Calculated properties

KNa$_3$Ga$_6$ [I4mm]
functional: DFT (LDA)
remark: doubtful: the cell and its end members may not have kept one structure
alloy formation enthalpy from the I4/mmm parent compounds K$_2$Ga$_3$ and Na$_2$Ga$_3$: 7.692 meV atom⁻¹